PET-MAD-S 1.6 (machine-learned potential) gives YSc3Al4Ge4 (Cm) a G_VRH of 54.47 GPa, a Young's modulus E in the Hill approximation of 136.1 GPa, an ω_max(Γ) of the simulation cell of 356.4 cm^-1, an excess enthalpy over a mechanical mixture of Cmcm ScAlGe and Cmcm YAlGe of 12.27 meV/atom, a νH of 0.249 and a polycrystalline longitudinal sound velocity of 5.924 km s⁻¹. PET-OMAD-S+D3(BJ) (machine-learned potential) predicts that ordered CuAlS0.5Se1.5 (No. 5) has a G_VRH of 27.16 GPa, a Young's modulus E in the Hill approximation of 73.26 GPa, a νH of 0.349, a polycrystalline longitudinal sound velocity of 4.976 km s⁻¹, a transverse wave speed cT in a polycrystalline solid of 2.398 km s⁻¹ and a Debye temperature (elastic) of 296.8 K. Stillinger-Weber (force field) predicts that cadmium zinc selenide (Cd4Zn3Se7) (No. 160) has a G_VRH of 30.01 GPa, a Young's modulus E in the Hill approximation of 77.03 GPa, a C11 of 110.7 GPa, a C12 of 41.58 GPa, a C13 of 33.80 GPa and a C33 of 95.83 GPa. GGA-PBEsol predicts that Ba2MgS3 (Immm) has a G_VRH of 23.12 GPa, a Young's modulus E in the Hill approximation of 60.01 GPa, a νH of 0.298, a polycrystalline longitudinal sound velocity of 4.444 km s⁻¹ and a transverse wave speed cT in a polycrystalline solid of 2.386 km s⁻¹. PET-OMat-S (machine-learned potential) predicts that ordered NbMo0.5W0.5 (No. 40) has a G_VRH of 60.00 GPa, a Young's modulus E in the Hill approximation of 164.6 GPa, an ω_max(Γ) of the simulation cell of 298.5 cm^-1, an excess enthalpy over a mechanical mixture of Pm-3n Nb3W and Pm-3n Mo3W of 2.949 meV/atom, a νH of 0.371 and a polycrystalline longitudinal sound velocity of 5.144 km s⁻¹. PET-OMat-S (machine-learned potential) gives intermetallic W3Cu2Al3 (No. 156) a G_VRH of 45.30 GPa, a Young's modulus E in the Hill approximation of 123.2 GPa, a C11 of 223.8 GPa, a C12 of 164.4 GPa, a C13 of 61.60 GPa and a C33 of 290.3 GPa. MACE-MPA-0 (machine-learned potential) gives SmSb2O4Br (No. 123) a G_VRH of 37.37 GPa, a Young's modulus E in the Hill approximation of 98.29 GPa, a C11 of 177.8 GPa, a C12 of 94.55 GPa, a C13 of 43.99 GPa and a C33 of 115.7 GPa. PET-OMAD-S (machine-learned potential) predicts that ordered CaSe0.25Te0.75 (No. 65) has a G_VRH of 26.45 GPa, a Young's modulus E in the Hill approximation of 65.17 GPa, a νH of 0.232, a polycrystalline longitudinal sound velocity of 4.169 km s⁻¹, a transverse wave speed cT in a polycrystalline solid of 2.464 km s⁻¹ and a Debye temperature (elastic) of 262.6 K. PET-OMat-S (machine-learned potential) gives cesium lithium phosphide (CsLi2P) (No. 59) a G_VRH of 11.90 GPa, a Young's modulus E in the Hill approximation of 29.44 GPa, a νH of 0.237, a polycrystalline longitudinal sound velocity of 3.451 km s⁻¹, a transverse wave speed cT in a polycrystalline solid of 2.025 km s⁻¹ and a Debye temperature (elastic) of 227.3 K. SevenNet-l3i5 (machine-learned potential) gives TiNb2CN2 (No. 8) a G_VRH of 119.8 GPa, a Young's modulus E in the Hill approximation of 311.8 GPa, a νH of 0.301, a polycrystalline longitudinal sound velocity of 7.854 km s⁻¹, a transverse wave speed cT in a polycrystalline solid of 4.191 km s⁻¹ and a Debye temperature (elastic) of 624.8 K. MACE-MPA-0 (machine-learned potential) predicts that intermetallic Mo3Al (No. 71) has a G_VRH of 84.82 GPa, a Young's modulus E in the Hill approximation of 227.7 GPa, a νH of 0.342, a polycrystalline longitudinal sound velocity of 6.461 km s⁻¹, a transverse wave speed cT in a polycrystalline solid of 3.167 km s⁻¹ and a Debye temperature (elastic) of 425.1 K. MACE-MPA-0 (machine-learned potential) gives intermetallic Ti6Rh2Mn3Co (No. 107) a G_VRH of 73.54 GPa, a Young's modulus E in the Hill approximation of 193.3 GPa, an ω_max(Γ) of the simulation cell of 289.9 cm^-1, an excess enthalpy over a mechanical mixture of P4/mmm Ti3RhCo2 and P4/mmm Ti3RhMn2 of -17.39 meV/atom, a νH of 0.314 and a polycrystalline longitudinal sound velocity of 6.118 km s⁻¹. PET-MAD-S 1.6 (machine-learned potential) predicts that niobium tungsten hafnium carbide (NbWHfC3) (No. 156) has a G_VRH of 70.37 GPa, a Young's modulus E in the Hill approximation of 188.9 GPa, a C11 of 303.0 GPa, a C12 of 166.2 GPa, a C13 of 138.5 GPa and a C33 of 302.9 GPa. GGA-PBEsol gives intermetallic WRh2Al (No. 123) a G_VRH of 148.9 GPa, a Young's modulus E in the Hill approximation of 375.6 GPa, a C11 of 508.6 GPa, a C12 of 108.2 GPa, a C13 of 188.7 GPa and a C33 of 376.0 GPa. PET-OMAD-S (machine-learned potential) predicts that AgPtPd2 (P4/mmm) has a G_VRH of 56.53 GPa, a Young's modulus E in the Hill approximation of 153.9 GPa, a C11 of 231.2 GPa, a C12 of 152.2 GPa, a C13 of 168.7 GPa and a C33 of 228.8 GPa. MACE-MPA-0+D3(BJ) (machine-learned potential) gives cesium lithium tin bromide (CsLiSnBr6) (No. 149) a G_VRH of 4.07 GPa, a Young's modulus E in the Hill approximation of 10.84 GPa, a C11 of 21.42 GPa, a C12 of 9.07 GPa, a C13 of 6.95 GPa and a C33 of 12.04 GPa. PET-OMat-S (machine-learned potential) gives intermetallic PtAg5 (No. 189) a G_VRH of 29.88 GPa, a Young's modulus E in the Hill approximation of 82.00 GPa, a C11 of 147.9 GPa, a C12 of 93.31 GPa, a C13 of 75.63 GPa and a C33 of 175.3 GPa. PET-OMat-S (machine-learned potential) gives intermetallic HfTiMoPt (No. 99) a G_VRH of 55.41 GPa, a Young's modulus E in the Hill approximation of 150.2 GPa, a C11 of 244.2 GPa, a C12 of 149.3 GPa, a C13 of 121.8 GPa and a C33 of 280.5 GPa. PET-OMat-S (machine-learned potential) gives intermetallic RuNiGaMg (No. 47) a G_VRH of 76.40 GPa, a Young's modulus E in the Hill approximation of 194.6 GPa, a νH of 0.273, a polycrystalline longitudinal sound velocity of 5.646 km s⁻¹, a transverse wave speed cT in a polycrystalline solid of 3.153 km s⁻¹ and a Debye temperature (elastic) of 436.7 K. PET-OMat-S (machine-learned potential) predicts that tantalum vanadium nitride (Ta2VN3) (No. 46) has a G_VRH of 159.2 GPa, a Young's modulus E in the Hill approximation of 405.5 GPa, a νH of 0.273, a polycrystalline longitudinal sound velocity of 6.624 km s⁻¹, a transverse wave speed cT in a polycrystalline solid of 3.700 km s⁻¹ and a Debye temperature (elastic) of 554.4 K. GGA-PBEsol predicts that LiSrCuF6 (P312) has a G_VRH of 26.40 GPa, a Young's modulus E in the Hill approximation of 69.05 GPa, a C11 of 91.28 GPa, a C12 of 40.61 GPa, a C13 of 46.09 GPa and a C33 of 91.06 GPa. Stillinger-Weber (force field) predicts that ordered ZnS0.8Se0.2 (No. 44) has a G_VRH of 28.04 GPa, a Young's modulus E in the Hill approximation of 75.46 GPa, a νH of 0.345, a polycrystalline longitudinal sound velocity of 5.243 km s⁻¹, a transverse wave speed cT in a polycrystalline solid of 2.547 km s⁻¹ and a Debye temperature (elastic) of 311.2 K. DFT-LDA predicts that ordered K0.5Na0.5ZnP (No. 99) has a G_VRH of 23.70 GPa, a Young's modulus E in the Hill approximation of 59.24 GPa, a C11 of 110.9 GPa, a C12 of 18.66 GPa and a C13 of 22.34 GPa. GGA-PBEsol gives SnSi5 (P2/m) a G_VRH of 47.65 GPa, a Young's modulus E in the Hill approximation of 119.5 GPa, a νH of 0.254, an empirical Vickers hardness estimate of 7.196 GPa, a polycrystalline longitudinal sound velocity of 6.659 km s⁻¹ and a transverse wave speed cT in a polycrystalline solid of 3.825 km s⁻¹. MACE-MPA-0 (machine-learned potential) gives FeNi5 (Cmmm) a G_VRH of 96.88 GPa, a Young's modulus E in the Hill approximation of 251.1 GPa, a νH of 0.296, a polycrystalline longitudinal sound velocity of 6.189 km s⁻¹, a transverse wave speed cT in a polycrystalline solid of 3.333 km s⁻¹ and a Debye temperature (elastic) of 496.8 K. r²SCAN predicts that AgBiF4 (P4/mmm) has a G_VRH of 26.51 GPa, a Young's modulus E in the Hill approximation of 71.83 GPa, a C11 of 143.3 GPa, a C12 of 70.39 GPa and a C13 of 55.28 GPa. optB88-vdW predicts that ordered In0.25Ga0.5Al0.25Sb (No. 111) has a G_VRH of 23.20 GPa, a Young's modulus E in the Hill approximation of 58.64 GPa, a C11 of 63.28 GPa, a C12 of 30.02 GPa, a C13 of 30.42 GPa and a C33 of 63.87 GPa. PET-OMat-S+D3(BJ) (machine-learned potential) gives Mg3Se2Te (No. 119) a G_VRH of 12.95 GPa, a Young's modulus E in the Hill approximation of 35.43 GPa, a C11 of 67.76 GPa, a C12 of 28.15 GPa, a C13 of 39.70 GPa and a C33 of 52.11 GPa. PET-OMat-S (machine-learned potential) predicts that barium indium silicide (Ba2InSi3) (No. 8) has a G_VRH of 18.50 GPa, a Young's modulus E in the Hill approximation of 46.49 GPa, a νH of 0.256, a polycrystalline longitudinal sound velocity of 3.530 km s⁻¹, a transverse wave speed cT in a polycrystalline solid of 2.021 km s⁻¹ and a Debye temperature (elastic) of 217.7 K. MACE-MPA-0 (machine-learned potential) gives intermetallic MoNi2Al (No. 123) a G_VRH of 88.31 GPa, a Young's modulus E in the Hill approximation of 232.1 GPa, a C11 of 296.1 GPa, a C12 of 159.3 GPa, a C13 of 173.1 GPa and a C33 of 270.1 GPa. r²SCAN gives ordered Mg2Ge0.5Sn0.5 (No. 166) a G_VRH of 41.48 GPa, a Young's modulus E in the Hill approximation of 97.93 GPa, a C11 of 105.1 GPa, a C12 of 25.47 GPa and a C13 of 21.80 GPa. PET-OMAD-S (machine-learned potential) predicts that zinc iridium selenide (ZnIr2Se4) (No. 227) has a G_VRH of 37.43 GPa, a Young's modulus E in the Hill approximation of 99.15 GPa, a C11 of 142.0 GPa, a C12 of 70.37 GPa, a C44 of 38.54 GPa and a νH of 0.325.